| crystal | symmetry | method | net moment [μB/atom] |
|---|---|---|---|
| LiCu₂TaSe₄ | P-42m, tetragonal | r²SCAN | 0.00 |